DFT results

With r2SCAN linear response, we obtain for BaMnBeP2 (space group P42/mmc) a width of the magnon spectrum calculated by linear response of 147 meV, a Weiss constant θ from linear-response J_ij of -1058 K and a magnon velocity from linear response of 52.2 km s⁻¹.